Relaxed structures from a DFT study of these cases:
- N on O's site with added H near the interface of amorphous HfO2 on amorphous In2O3
- N on O's site near the interface of amorphous HfO2 on amorphous In2O3

They can include metastable forms and reference structures, such as a clean host or a free molecule. Learned potentials proposed many of the starting structures, and made any amorphous part.

A periodic cell (HHf40In52NO157), relaxed in r2SCAN:
251
Lattice="11 0 0 0 11 0 0 0 26.2338" pbc="T T T"
O 10.877 9.489 0.013
Hf 7.716 8.131 0.216
Hf 5.593 5.475 0.33
O 9.525 7.144 0.267
O 5.833 9.463 0.265
O 10.983 4.57 0.406
In 1.812 5.682 0.546
O 3.899 6.436 0.526
O 1.053 0.835 0.575
In 9.83 0.227 0.652
O 7.726 0.868 0.757
O 2.713 3.672 0.996
O 2.783 9.675 1.115
In 5.722 0.337 1.399
In 0.75 2.907 1.413
In 4.304 8.284 1.401
O 3.776 1.271 1.603
O 6.497 7.173 1.633
O 8.66 9.332 1.67
O 9.888 1.989 1.912
In 10.727 8.31 1.89
In 7.912 2.875 2.046
O 5.593 4.591 2.106
O 1.517 7.226 2.053
In 2.111 0.148 2.45
O 6.099 2.003 2.655
In 4.195 3.067 2.696
O 1 4.732 2.892
O 8.258 4.754 2.962
O 0.194 10.17 3.045
O 5.608 10.162 3.233
O 1.349 1.945 3.291
In 7.475 9.187 3.333
In 6.5 5.935 3.448
O 4.259 7.496 3.383
In 10.14 5.326 3.589
O 10.065 7.451 3.748
In 2.365 6.434 3.762
In 10.267 1.458 3.94
O 8.234 2.049 4.121
O 3.51 4.511 4.159
O 7.175 7.571 4.487
O 2.66 10.565 4.501
In 6.324 0.953 4.587
In 1.597 3.592 4.64
O 4.333 2 4.658
O 10.448 3.432 4.829
In 4.219 9.048 4.835
O 7.893 10.459 4.917
In 0.772 9.572 5.01
O 2.233 8.044 5.247
O 6.408 4.995 5.414
O 1.308 5.583 5.539
In 8.263 3.586 5.567
O 9.208 5.481 5.624
In 8.966 7.508 5.646
O 10.691 0.464 5.692
In 4.784 3.704 5.831
In 3.189 0.863 6.139
O 5.077 10.674 6.157
O 6.666 2.371 6.258
O 1.821 2.555 6.435
O 10.355 8.897 6.457
O 4.605 7.902 6.623
In 8.964 10.537 6.662
In 10.782 4.89 6.906
In 2.63 6.72 6.955
O 4.164 5.189 7.225
In 6.008 6.33 7.15
O 7.576 7.896 7.159
In 0.304 1.589 7.52
O 4.184 2.324 7.488
O 9.631 3.12 7.467
O 1.861 10.896 7.6
In 5.983 1.366 7.933
In 5.698 9.326 7.868
O 1.532 5.012 8.126
O 7.385 10.748 8.082
O 10 6.373 8.204
O 10.091 0.11 8.391
O 1.647 7.705 8.48
In 0.401 9.338 8.537
In 2.931 3.603 8.561
O 7.276 5.117 8.591
O 4.683 10.919 9.022
In 8.253 7.174 9.055
O 5.957 7.625 9.078
O 1.453 2.149 9.351
In 8.755 3.591 9.376
In 2.648 0.341 9.604
In 0.6 6.167 9.581
O 6.58 2.338 9.674
O 9.624 8.812 9.66
In 8.617 10.775 9.995
O 10.493 4.446 10.135
O 4.037 4.237 10.151
In 6.038 4.427 10.185
O 1.365 9.933 10.402
O 9.311 1.822 10.607
O 6.659 9.974 10.832
In 5.546 0.778 10.916
In 0.282 2.791 11.097
O 7.989 7.283 11.141
O 3.592 7.375 11.131
In 5.684 7.979 11.134
O 3.574 1.224 11.287
O 7.842 4.241 11.31
O 0.609 7.021 11.461
O 5.778 5.884 11.707
O 1.849 4.312 11.793
In 9.785 8.213 11.77
In 3.699 5.443 11.946
In 2.097 8.62 11.879
O 9.055 10.24 12.022
In 8.261 2.557 12.445
O 6.745 1.121 12.527
In 7.689 5.893 12.726
O 0.902 1.536 12.773
In 2.878 2.507 12.793
O 10.21 3.636 12.907
In 0.272 5.421 12.946
O 4.513 3.71 13.105
O 6 8.49 13.17
In 7.214 10.183 13.207
O 0.185 8.983 13.276
O 9.547 6.75 13.379
N 3.301 9.273 13.433
In 10.415 10.908 13.428
O 9.236 1.532 14.043
O 3.973 6.096 14.134
O 7.203 3.441 14.179
O 1.536 3.938 14.352
Hf 0.093 2.619 14.632
O 6.754 5.979 14.587
Hf 4.522 8.132 14.632
O 3.537 1.402 14.701
O 0.813 6.433 14.743
O 8.792 9.35 14.653
In 2.246 10.474 14.694
Hf 5.435 4.305 14.788
Hf 10.47 8.003 15.109
O 6.868 0.332 15.171
O 0.503 0.531 15.182
H 3.383 2.266 15.189
Hf 2.458 5.522 15.531
Hf 7.925 2.19 15.645
O 9.658 3.615 15.677
O 1.192 8.872 15.697
O 6.199 8.476 15.82
O 3.576 3.791 15.905
O 3.85 9.874 16.066
Hf 4.969 0.578 16.275
O 5.898 2.612 16.281
O 9.207 6.536 16.259
O 3.357 7.244 16.295
Hf 7.118 6.849 16.438
Hf 8.084 10.046 16.484
O 9.128 0.814 16.613
O 0.884 2.446 16.64
O 5.663 5.37 16.699
O 10.039 9.345 16.903
Hf 9.373 4.749 17.291
Hf 2.264 8.563 17.343
Hf 0.083 0.761 17.417
O 1.806 5.08 17.396
O 8.025 3.236 17.502
O 6.276 10.756 17.539
O 3.681 1.188 17.668
Hf 2.545 3.128 17.699
O 7.822 8.371 17.769
O 1.509 10.427 17.909
Hf 6.222 4.003 17.997
O 0.684 7.493 18.119
O 7.625 5.628 18.242
O 4.381 3.48 18.566
O 10.622 4.471 18.772
Hf 9.936 8.615 18.819
O 8.504 10.361 18.841
O 1.497 1.68 18.983
O 10.075 1.568 19.054
O 3.172 9.037 19.183
Hf 6.596 9.657 19.154
Hf 2.925 0.148 19.387
Hf 1.221 5.841 19.367
O 5.84 7.828 19.373
O 3.163 6.25 19.614
O 2.119 3.898 19.665
O 9.06 7.183 19.899
O 4.965 10.687 19.937
Hf 0.227 2.94 20.144
O 6.14 4.455 20.094
Hf 7.146 6.387 20.214
O 10.519 9.898 20.257
Hf 8.952 0.59 20.44
Hf 4.097 3.676 20.539
Hf 4.032 7.683 20.507
O 7.21 1.781 20.609
O 0.508 7.42 20.64
O 3.685 1.702 20.784
O 7.197 10.227 21.074
O 0.279 4.911 21.192
O 1.941 10.746 21.225
O 8.433 5.124 21.295
O 9.581 2.485 21.36
Hf 5.625 0.768 21.543
O 5.484 6.649 21.511
Hf 0.856 9.092 21.731
Hf 7.455 3.476 21.838
Hf 9.905 6.524 21.836
O 1.091 2.462 22.002
O 3.197 4.711 22.001
O 7.807 7.585 21.996
O 2.793 8.064 22.048
O 5.377 2.845 22.163
O 9.337 0.112 22.388
O 10.02 8.516 22.641
O 4.262 10.924 22.745
Hf 2.474 1.058 22.832
Hf 8.056 9.546 22.893
Hf 1.319 4.44 23.026
O 6.468 4.773 23.207
O 0.662 6.457 23.205
Hf 10.236 1.778 23.3
Hf 6.489 6.795 23.374
O 6.793 0.309 23.53
O 8.213 2.761 23.524
Hf 4.449 4.386 23.627
O 6.167 8.823 23.647
O 0.82 0.591 23.839
O 3 2.812 23.826
O 1.163 9.034 23.821
O 9.224 6.271 23.895
O 10.756 3.649 24.012
O 4.566 6.425 23.972
Hf 2.632 7.304 24.005
O 2.497 5.22 24.521
Hf 5.036 10.295 24.545
Hf 10.48 7.862 24.683
O 8.59 9.004 24.806
O 3.145 0.42 24.879
O 3.531 8.902 24.921
O 9.369 1.112 25.039
Hf 7.44 1.754 25.111
In 9.394 4.742 25.33
O 6.905 6.544 25.414
O 4.983 3.872 25.519
O 5.489 1.119 25.594
O 1.284 7.369 25.604
Hf 1.782 10.082 25.558
In 3.545 2.234 25.884
O 7.83 3.591 26.185

A periodic cell (HHf40In52NO157, charge +4, net moment 2 μB), relaxed in r2SCAN:
251
Lattice="11 0 0 0 11 0 0 0 26.2338" pbc="T T T"
Hf 5.261 5.451 0.131
O 10.957 4.451 0.203
O 9.484 7.181 0.318
Hf 7.722 8.187 0.263
O 5.783 9.493 0.272
O 1.055 0.797 0.548
In 9.749 0.2 0.603
O 3.675 6.518 0.622
O 7.655 0.898 0.718
In 1.593 5.651 0.807
O 2.698 3.661 0.978
O 2.657 9.61 1.179
In 0.679 2.821 1.329
In 5.712 0.392 1.408
In 4.308 8.361 1.397
O 3.755 1.256 1.591
O 8.687 9.508 1.626
O 9.868 1.9 1.878
In 7.942 2.873 1.946
In 10.646 8.463 1.934
O 5.53 4.811 1.986
O 6.649 7.619 1.97
O 1.155 7.104 2.365
In 2.12 0.164 2.481
O 6.064 2.165 2.577
In 4.176 3.168 2.599
O 0.766 4.526 2.677
O 8.275 4.73 3.087
O 0.248 10.167 3.189
O 1.264 1.895 3.323
In 6.563 6.055 3.348
O 5.717 10.298 3.305
O 4.198 7.718 3.426
In 7.52 9.127 3.356
In 10.218 5.557 3.59
O 9.539 7.613 3.604
In 2.45 6.603 3.914
In 10.228 1.38 3.96
O 8.233 1.984 3.974
O 3.374 4.635 4.078
In 6.381 1.027 4.534
O 4.268 2.138 4.55
In 1.482 3.633 4.507
O 2.745 10.638 4.585
O 6.89 7.658 4.835
O 10.326 3.435 4.937
In 4.391 9.234 4.903
O 8.152 10.422 4.864
O 0.891 5.701 5.13
In 0.915 9.69 5.14
In 8.165 3.767 5.152
O 6.328 5.115 5.236
O 2.383 8.112 5.474
In 8.971 7.734 5.625
In 4.732 3.855 5.677
O 9.082 5.675 5.67
O 10.786 0.515 5.807
O 6.635 2.584 6.005
In 3.297 1.065 6.117
O 5.2 10.895 6.125
O 1.874 2.77 6.418
O 10.612 8.858 6.587
In 6.064 6.665 6.688
In 9.048 10.574 6.721
In 10.732 4.921 6.753
O 4.773 8.322 6.934
O 4.199 5.47 7.018
In 2.87 7.066 7.194
O 7.921 8.649 7.233
O 4.256 2.595 7.434
In 0.401 1.673 7.552
O 2.047 0.066 7.713
O 10.071 3.236 7.791
O 1.503 5.43 7.945
In 6 9.869 7.909
O 7.602 0.469 8.001
In 6.196 2.006 7.971
In 2.881 3.891 8.329
O 9.649 5.931 8.421
O 10.204 0.047 8.537
In 0.607 9.529 8.58
O 7.053 3.727 8.67
O 6.508 6.694 8.775
O 1.995 7.975 8.829
In 8.467 7.592 8.97
O 5.035 0.491 9.089
O 1.612 2.375 9.314
In 9.005 4.053 9.418
In 2.895 0.686 9.616
In 0.555 6.324 9.598
O 7.192 9.482 9.723
O 10.402 8.167 9.811
In 5.967 4.96 9.918
In 8.604 0.229 9.982
O 3.961 4.596 9.955
O 9.433 2.161 10.5
O 4.457 9.24 10.463
O 1.506 10.208 10.553
O 10.617 4.846 10.704
In 6.104 8.061 10.874
In 2.63 8.449 10.856
In 0.414 2.878 11.032
O 8.042 7.256 11.108
In 5.395 0.066 11.21
O 7.636 4.34 11.227
O 1.849 6.647 11.379
O 3.705 1.164 11.479
O 7.241 0.857 11.634
O 5.492 6.243 11.646
O 9.497 10.249 11.748
In 9.785 8.137 11.838
O 1.924 4.026 12.012
In 3.566 5.299 11.97
In 8.285 2.645 12.338
In 0.512 10.579 12.531
O 0.997 1.56 12.561
In 7.707 5.828 12.664
O 6.359 9.409 12.651
In 0.292 5.226 12.91
O 10.169 3.467 12.965
In 2.952 2.329 13.114
O 4.535 3.682 13.057
O 9.614 6.562 13.229
O 0.244 8.635 13.22
N 3.289 8.853 13.153
O 2.834 10.006 13.177
In 8.059 10.579 13.341
H 6.088 8.964 13.485
O 9.075 1.348 13.906
O 7.068 3.044 14.063
O 3.675 5.992 14.129
Hf 10.96 2.217 14.52
O 1.442 3.584 14.488
O 6.83 5.588 14.455
O 0.403 0.163 14.602
O 3.656 1.036 14.694
O 8.779 9.06 14.735
Hf 5.419 4.061 14.784
O 0.718 6.207 14.751
Hf 4.041 7.84 15.001
O 6.947 0.2 15.126
Hf 10.615 7.92 15.064
O 5.938 7.964 15.104
Hf 2.293 5.16 15.53
Hf 7.938 2.087 15.642
In 2.142 10.759 15.573
O 9.68 3.36 15.705
O 1.469 8.632 15.651
O 3.586 3.65 15.94
O 3.907 9.639 16.069
Hf 5.004 0.542 16.178
O 9.178 6.4 16.174
Hf 7.121 6.693 16.236
O 5.899 2.477 16.261
O 0.976 1.768 16.511
Hf 8.163 9.961 16.502
O 9.211 0.72 16.561
O 5.67 5.254 16.586
O 3.286 6.867 16.569
O 10.129 9.255 17.011
Hf 9.351 4.626 17.246
O 1.57 4.722 17.348
O 7.362 8.318 17.421
O 7.969 3.153 17.482
O 6.341 10.733 17.486
O 3.616 0.97 17.595
Hf 2.527 2.854 17.628
Hf 2.221 8.252 17.555
Hf 10.929 0.475 17.665
O 1.596 10.23 17.772
Hf 6.187 3.942 17.976
O 0.606 7.234 18.085
O 7.579 5.567 18.173
O 4.346 3.288 18.505
O 10.493 4.316 18.805
O 8.514 10.097 18.822
O 1.387 1.442 19.021
Hf 10.069 8.467 18.968
O 9.931 1.488 19.063
Hf 6.522 9.535 19.074
O 3.075 8.886 19.32
Hf 1.147 5.598 19.364
Hf 2.91 10.986 19.427
O 3.051 6.181 19.499
O 5.735 7.737 19.457
O 2.078 3.694 19.6
O 8.876 7.208 19.851
O 4.938 10.601 19.855
O 6.055 4.389 20.043
Hf 0.159 2.791 20.158
Hf 7.05 6.303 20.229
O 10.648 9.891 20.191
Hf 8.815 0.484 20.44
Hf 4.051 3.506 20.481
O 7.142 1.691 20.566
O 0.356 7.351 20.574
Hf 3.965 7.458 20.606
O 3.63 1.546 20.767
O 7.142 10.123 21.012
O 0.272 4.809 21.154
O 9.505 2.37 21.343
O 8.388 5.044 21.258
O 1.954 10.58 21.269
Hf 5.578 0.644 21.521
O 5.431 6.51 21.627
Hf 7.417 3.383 21.811
Hf 0.86 8.961 21.796
O 3.166 4.616 21.888
Hf 9.802 6.459 21.865
O 1.038 2.326 21.973
O 7.752 7.486 22.007
O 5.334 2.751 22.107
O 2.69 7.832 22.124
O 9.273 10.994 22.329
O 9.973 8.442 22.633
O 4.22 10.793 22.714
Hf 2.438 0.952 22.827
Hf 7.98 9.452 22.886
Hf 1.271 4.343 22.991
O 6.46 4.663 23.221
Hf 10.186 1.644 23.267
O 0.443 6.317 23.256
O 6.732 0.207 23.46
O 8.171 2.67 23.479
Hf 4.4 4.302 23.528
Hf 6.584 6.662 23.505
O 6.138 8.698 23.683
O 0.774 0.45 23.812
O 2.939 2.738 23.768
O 10.683 3.534 23.898
O 8.957 6.229 23.915
O 1.134 8.883 23.881
O 4.637 6.274 24.208
Hf 2.607 7.205 24.158
O 2.502 5.146 24.38
Hf 5.007 10.22 24.535
Hf 10.42 7.787 24.732
O 3.111 0.351 24.841
O 8.562 8.971 24.798
O 9.291 1.008 24.98
O 3.504 8.832 24.997
Hf 7.361 1.704 25.073
In 9.341 4.597 25.198
O 4.907 3.745 25.434
O 5.434 1.055 25.534
O 6.786 6.559 25.648
Hf 1.743 10.053 25.578
O 1.201 7.208 25.673
In 3.47 2.165 25.855
O 7.817 3.506 26.114
O 10.857 9.458 26.223

A periodic cell (HHf40In52NO157, charge +2), relaxed in r2SCAN:
251
Lattice="11 0 0 0 11 0 0 0 26.2338" pbc="T T T"
O 10.869 9.453 0.011
Hf 5.28 5.456 0.131
O 10.939 4.442 0.222
O 9.482 7.185 0.335
Hf 7.718 8.192 0.255
O 5.791 9.49 0.275
O 1.072 0.785 0.546
In 9.748 0.184 0.585
O 3.689 6.506 0.644
O 7.661 0.882 0.699
In 1.6 5.631 0.809
O 2.695 3.641 0.983
O 2.674 9.586 1.197
In 0.677 2.801 1.329
In 5.718 0.383 1.403
In 4.335 8.346 1.421
O 3.757 1.24 1.597
O 8.685 9.497 1.638
O 9.872 1.867 1.88
In 7.949 2.853 1.935
In 10.647 8.443 1.944
O 5.54 4.796 1.987
O 6.626 7.605 1.965
O 1.148 7.07 2.39
In 2.127 0.143 2.491
O 6.069 2.15 2.571
In 4.181 3.158 2.597
O 0.778 4.491 2.679
O 8.292 4.706 3.074
O 0.261 10.133 3.208
O 1.263 1.865 3.328
In 6.589 6.03 3.342
O 5.718 10.281 3.302
O 4.186 7.711 3.449
In 7.521 9.109 3.364
In 10.231 5.527 3.584
O 9.531 7.58 3.599
In 10.223 1.343 3.966
O 8.23 1.964 3.964
In 2.449 6.589 3.95
O 3.371 4.615 4.082
In 6.384 1.003 4.54
O 4.271 2.127 4.548
In 1.483 3.602 4.515
O 2.756 10.613 4.582
O 6.903 7.628 4.821
O 10.329 3.396 4.922
In 4.395 9.213 4.93
O 8.157 10.416 4.858
O 0.882 5.669 5.129
In 8.175 3.736 5.156
O 6.348 5.085 5.224
In 0.934 9.672 5.17
O 2.393 8.084 5.525
In 8.996 7.688 5.625
In 4.736 3.848 5.683
O 9.095 5.633 5.662
O 10.776 0.476 5.81
O 6.636 2.56 6.003
In 3.303 1.05 6.113
O 5.199 10.877 6.133
O 1.858 2.73 6.427
O 10.63 8.81 6.593
In 6.088 6.652 6.68
In 9.041 10.517 6.732
In 10.742 4.895 6.772
O 4.793 8.309 6.943
O 4.228 5.478 6.991
O 7.935 8.595 7.206
In 2.908 7.058 7.269
O 4.255 2.589 7.428
In 0.384 1.619 7.568
O 2.062 0.009 7.667
O 10.052 3.193 7.766
O 1.514 5.392 7.95
O 7.604 0.443 7.989
In 6.206 1.993 7.975
In 5.96 9.848 7.974
In 2.843 3.823 8.357
O 9.666 5.91 8.416
O 10.214 10.982 8.534
In 0.632 9.455 8.607
O 7.071 3.717 8.652
O 6.528 6.662 8.758
O 2.029 7.906 8.929
In 8.481 7.571 8.973
O 5.072 0.515 9.094
O 1.585 2.289 9.325
In 9.024 4.021 9.424
In 2.926 0.614 9.566
In 0.583 6.294 9.634
O 7.259 9.423 9.686
O 10.402 8.128 9.845
O 3.959 4.6 9.913
In 5.973 4.939 9.905
In 8.588 0.203 9.975
O 4.495 9.235 10.25
O 9.441 2.116 10.505
O 1.538 10.162 10.474
O 10.641 4.768 10.665
In 6.085 8.047 10.844
In 0.391 2.797 11.097
O 8.017 7.227 11.109
In 2.722 8.424 11.061
O 7.633 4.301 11.215
In 5.358 0.015 11.266
O 3.705 1.185 11.407
O 1.775 6.561 11.447
O 7.223 0.856 11.618
O 5.468 6.226 11.605
O 9.497 10.263 11.719
O 1.968 3.886 11.933
In 3.552 5.253 11.944
In 9.735 8.136 11.865
In 8.276 2.617 12.363
In 0.569 10.518 12.38
O 6.381 9.441 12.563
In 7.711 5.791 12.652
O 0.946 1.478 12.766
O 10.166 3.48 12.937
In 0.349 5.235 12.91
O 4.553 3.658 13.008
In 2.975 2.295 13.062
N 3.303 8.84 13.066
O 2.596 10.136 13.104
O 9.615 6.52 13.204
O 0.085 8.738 13.307
H 6.024 9.013 13.377
In 8.063 10.597 13.352
O 9.104 1.348 13.954
O 7.02 2.98 14.059
O 3.702 5.936 14.091
O 1.407 3.734 14.414
O 6.793 5.537 14.413
Hf 10.955 2.357 14.604
O 3.73 1.105 14.662
O 8.69 9.056 14.72
Hf 5.38 4.038 14.766
O 0.699 6.255 14.788
Hf 4.016 7.873 14.764
O 5.936 7.958 14.894
O 6.918 0.194 15.127
Hf 10.511 7.918 15.122
In 2.226 10.602 15.103
O 0.373 0.393 15.26
Hf 2.31 5.258 15.55
Hf 7.904 2.073 15.671
O 9.546 3.45 15.653
O 1.333 8.721 15.662
O 3.554 3.678 15.921
O 9.08 6.398 16.136
Hf 7.028 6.741 16.141
O 3.85 9.626 16.075
Hf 4.961 0.555 16.203
O 5.878 2.494 16.288
O 3.253 6.961 16.441
Hf 8.132 9.95 16.519
O 9.129 0.718 16.647
O 5.66 5.27 16.571
O 0.819 2.356 16.655
O 9.965 9.009 16.962
Hf 9.295 4.672 17.26
O 7.128 8.357 17.344
Hf 0.065 0.686 17.432
O 1.722 4.889 17.429
O 7.961 3.163 17.525
Hf 2.269 8.389 17.45
O 6.33 10.821 17.516
O 3.563 0.991 17.589
Hf 2.536 2.953 17.655
Hf 6.188 3.973 17.98
O 1.379 10.209 17.977
O 0.715 7.312 18.127
O 7.564 5.595 18.196
O 4.378 3.309 18.535
O 10.531 4.38 18.767
O 8.499 10.029 18.818
O 9.996 1.448 19.035
O 1.442 1.523 18.982
Hf 10.156 8.528 18.986
Hf 6.491 9.569 19.064
O 3.175 8.902 19.246
Hf 2.882 0.018 19.406
Hf 1.209 5.668 19.361
O 5.781 7.762 19.515
O 2.088 3.741 19.637
O 3.145 6.127 19.639
O 8.973 7.2 19.818
O 4.928 10.654 19.861
Hf 0.162 2.824 20.104
O 6.087 4.413 20.067
Hf 7.099 6.326 20.211
Hf 8.878 0.451 20.402
O 10.524 9.9 20.38
Hf 4.057 3.557 20.496
O 7.166 1.693 20.572
O 0.418 7.419 20.617
Hf 3.998 7.518 20.628
O 3.622 1.588 20.788
O 7.135 10.132 21.016
O 0.27 4.859 21.154
O 1.961 10.589 21.24
O 9.526 2.384 21.311
O 8.412 5.065 21.274
Hf 5.59 0.674 21.503
O 5.455 6.523 21.648
Hf 7.434 3.392 21.787
Hf 0.848 9.011 21.85
O 3.168 4.615 21.942
Hf 9.838 6.482 21.852
O 1.044 2.358 21.953
O 7.786 7.504 21.988
O 5.349 2.772 22.111
O 2.725 7.877 22.16
O 9.221 0.045 22.358
O 9.978 8.455 22.692
O 4.235 10.81 22.712
Hf 2.453 0.973 22.794
Hf 7.988 9.468 22.878
Hf 1.276 4.363 22.98
Hf 10.2 1.662 23.231
O 6.477 4.662 23.244
O 0.469 6.336 23.27
O 6.738 0.21 23.489
O 8.183 2.68 23.467
Hf 4.417 4.296 23.547
Hf 6.596 6.663 23.477
O 0.773 0.429 23.732
O 6.149 8.7 23.683
O 2.956 2.726 23.786
O 10.696 3.545 23.897
O 8.976 6.235 23.918
O 1.145 8.876 23.925
O 4.647 6.269 24.223
Hf 2.614 7.197 24.163
O 2.498 5.141 24.407
Hf 5.01 10.224 24.525
Hf 10.423 7.782 24.749
O 3.101 0.337 24.836
O 8.564 8.991 24.816
O 9.324 1.045 24.982
Hf 7.375 1.692 25.049
O 3.52 8.821 25.013
In 9.339 4.583 25.184
O 5.432 1.057 25.538
O 4.907 3.745 25.458
O 6.8 6.562 25.641
Hf 1.769 10.03 25.599
O 1.209 7.202 25.699
In 3.47 2.151 25.856
O 7.815 3.501 26.112

A periodic cell (HHf40In52NO157, charge +2), relaxed in r2SCAN:
251
Lattice="11 0 0 0 11 0 0 0 26.2338" pbc="T T T"
O 10.891 9.501 0.022
Hf 7.726 8.142 0.228
Hf 5.612 5.474 0.328
O 9.534 7.156 0.275
O 5.845 9.465 0.283
O 10.988 4.573 0.426
O 3.909 6.431 0.518
In 9.839 0.24 0.635
O 1.08 0.841 0.576
In 1.815 5.685 0.572
O 7.743 0.884 0.75
O 2.733 3.681 1.001
O 2.789 9.685 1.127
In 5.749 0.341 1.409
In 0.777 2.906 1.409
In 4.299 8.284 1.371
O 3.804 1.276 1.607
O 6.543 7.157 1.645
O 8.68 9.35 1.683
O 9.924 1.989 1.901
In 10.741 8.333 1.897
In 7.944 2.849 2.041
O 5.601 4.596 2.107
O 1.525 7.249 2.072
In 2.146 0.161 2.46
O 6.123 2.013 2.665
In 4.215 3.067 2.708
O 1.026 4.759 2.906
O 8.252 4.663 3.136
O 0.222 10.192 3.08
O 1.391 1.958 3.299
O 5.663 10.175 3.271
O 4.279 7.49 3.361
In 7.518 9.169 3.354
In 6.486 5.941 3.454
In 10.166 5.348 3.611
O 10.034 7.469 3.747
In 2.387 6.433 3.765
In 10.324 1.421 3.92
O 8.282 1.933 4.098
O 3.525 4.506 4.187
O 7.159 7.566 4.522
O 2.723 10.548 4.504
In 6.375 0.933 4.587
O 4.376 1.983 4.667
In 1.598 3.606 4.658
O 10.45 3.424 4.799
In 4.267 9.032 4.816
In 0.828 9.578 5.028
O 7.907 10.372 5.014
O 2.264 8.032 5.272
In 8.287 3.598 5.424
O 6.407 5 5.416
O 1.289 5.59 5.562
O 10.762 0.464 5.703
O 9.22 5.506 5.673
In 8.97 7.539 5.655
In 4.814 3.687 5.834
In 3.244 0.855 6.134
O 6.729 2.382 6.237
O 5.155 10.688 6.201
O 1.896 2.572 6.448
O 10.421 8.879 6.499
O 4.641 7.893 6.601
In 9.046 10.557 6.685
In 10.753 4.929 6.97
In 2.634 6.689 6.952
In 6.035 6.335 7.103
O 7.589 7.912 7.198
O 4.186 5.175 7.258
In 0.373 1.615 7.51
O 4.248 2.297 7.504
O 9.673 3.102 7.46
O 1.961 10.878 7.603
In 5.786 9.332 7.797
In 6.061 1.364 7.913
O 1.534 4.988 8.135
O 7.497 10.775 8.206
O 10.081 6.468 8.289
O 10.241 0.091 8.377
In 2.962 3.589 8.504
In 0.427 9.213 8.539
O 7.265 5.192 8.611
O 1.81 7.641 8.631
In 8.263 7.183 9.092
O 5.913 7.702 9.096
O 4.818 10.916 9.094
In 8.681 3.536 9.317
O 1.513 2.156 9.367
In 2.706 0.337 9.579
O 6.654 2.419 9.621
In 0.648 6.018 9.703
O 9.569 8.862 9.685
H 3.079 7.445 9.936
In 8.853 10.908 9.96
O 10.379 4.396 10.098
O 4.011 4.161 10.18
In 5.995 4.495 10.159
O 1.36 9.959 10.366
O 9.357 1.88 10.621
In 5.582 0.81 10.928
O 3.394 7.416 10.872
In 0.358 2.859 11.088
In 5.576 8.012 11.113
O 7.81 7.34 11.2
O 3.587 1.09 11.346
O 7.75 4.339 11.331
O 0.364 7.147 11.416
O 6.443 9.889 11.389
O 1.62 4.765 11.531
O 5.574 5.979 11.71
In 9.597 8.287 11.81
In 1.853 8.609 11.843
In 3.593 5.27 11.987
O 9.067 10.356 11.991
In 8.326 2.695 12.445
O 6.776 1.335 12.478
O 0.94 1.572 12.745
In 7.549 5.883 12.774
O 10.231 3.673 12.9
In 0.13 5.528 12.916
In 3.016 2.158 13.057
O 4.476 3.595 13.098
O 4.623 8.909 13.058
O 0.198 9.004 13.278
In 7.27 10.446 13.262
O 9.395 6.809 13.398
N 3.188 8.804 13.46
In 10.425 10.923 13.476
O 9.245 1.577 14.027
O 3.81 5.952 14.106
O 7.253 3.65 14.246
O 1.609 3.89 14.203
O 6.339 6.216 14.471
O 3.716 0.937 14.58
Hf 0.142 2.623 14.608
O 8.863 9.486 14.573
In 2.332 10.339 14.725
Hf 5.33 4.267 14.817
O 0.688 6.376 14.759
Hf 4.57 7.828 14.83
O 6.902 0.381 15.136
O 0.589 0.526 15.148
Hf 10.438 8.011 15.133
O 6.385 8.541 15.45
Hf 2.34 5.428 15.519
Hf 7.957 2.223 15.638
O 9.706 3.598 15.69
O 1.21 8.831 15.696
O 3.58 3.821 15.936
O 3.885 9.667 16.129
Hf 4.928 0.59 16.218
O 5.899 2.592 16.238
O 9.125 6.464 16.16
O 3.336 7.094 16.341
Hf 7.162 6.859 16.409
Hf 8.065 10.03 16.474
O 9.172 0.785 16.587
O 0.925 2.463 16.598
O 5.731 5.359 16.671
O 9.905 9.057 16.89
Hf 9.379 4.732 17.303
Hf 0.111 0.822 17.425
O 1.74 5.017 17.391
Hf 2.331 8.556 17.362
O 8.04 3.216 17.501
O 6.306 10.789 17.486
O 3.614 1.114 17.611
Hf 2.588 3.098 17.683
O 7.484 8.378 17.658
Hf 6.251 4 18.009
O 1.348 10.324 17.99
O 0.762 7.443 18.088
O 7.654 5.636 18.232
O 4.428 3.403 18.554
O 10.608 4.469 18.79
O 8.569 10.258 18.811
Hf 10.163 8.638 18.936
O 10.072 1.584 19.035
O 1.499 1.668 18.96
Hf 6.594 9.682 19.128
O 3.193 9.043 19.19
Hf 2.925 0.142 19.419
Hf 1.25 5.818 19.352
O 5.822 7.882 19.463
O 2.148 3.883 19.644
O 3.185 6.25 19.59
O 9.046 7.295 19.843
O 4.976 10.741 19.903
Hf 0.238 2.946 20.146
O 6.146 4.489 20.066
Hf 7.154 6.431 20.214
Hf 8.962 0.578 20.432
O 10.556 9.99 20.356
Hf 4.117 3.68 20.532
Hf 4.036 7.664 20.543
O 7.228 1.805 20.59
O 0.474 7.512 20.569
O 3.677 1.707 20.787
O 7.218 10.255 21.049
O 0.31 4.95 21.166
O 1.979 10.744 21.242
O 9.598 2.493 21.346
O 8.459 5.157 21.258
Hf 5.644 0.788 21.53
O 5.489 6.625 21.525
Hf 7.482 3.5 21.825
Hf 9.909 6.562 21.839
Hf 0.887 9.118 21.795
O 1.107 2.486 21.994
O 3.213 4.721 21.983
O 7.822 7.592 21.988
O 5.397 2.866 22.131
O 2.787 8.067 22.067
O 9.312 0.15 22.396
O 10.026 8.541 22.656
O 4.284 10.942 22.739
Hf 2.501 1.087 22.836
Hf 8.058 9.572 22.899
Hf 1.334 4.468 23.011
O 6.492 4.785 23.199
O 0.677 6.496 23.165
Hf 10.25 1.797 23.293
Hf 6.506 6.806 23.383
O 6.803 0.325 23.528
O 8.226 2.784 23.515
Hf 4.465 4.407 23.616
O 6.172 8.839 23.631
O 0.832 0.598 23.814
O 3.028 2.83 23.822
O 9.242 6.284 23.889
O 1.177 9.043 23.86
O 10.772 3.675 23.998
O 4.582 6.439 23.979
Hf 2.645 7.312 24.037
O 2.508 5.232 24.505
Hf 5.049 10.312 24.54
Hf 10.483 7.878 24.7
O 8.593 9.019 24.811
O 3.16 0.441 24.873
O 3.546 8.916 24.947
O 9.383 1.144 25.035
Hf 7.451 1.778 25.104
In 9.416 4.75 25.328
O 6.915 6.562 25.416
O 5.011 3.879 25.504
O 5.509 1.123 25.599
O 1.276 7.341 25.611
Hf 1.799 10.117 25.575
In 3.578 2.251 25.885
O 7.846 3.614 26.2
